Computed values

Formula, System, Theory, Remark, Adsorption energy before reaction (negative if bound) [eV], Reaction energy (from the separated reactants to the product) [eV], "Reaction energy (from the separated reactants to the product, at the best site found) [eV]"
"silanol-terminated SiO2(101) in the α-cristobalite structure, αOH = 4.9 OH/nm² (single silanols only)", "reaction O-SiHMe2* + O3 → O-SiMe2(OOOH)* (oxidant's insertion; following O-H* + SiH2Me2 → O-SiHMe2* + H2; the grafted Si is bonded to one O of the surface), 1.63 nm² cell", rev-vdW-DF2//r2SCAN+rVV10, not checked against measurements, -0.30, -3.48, -3.69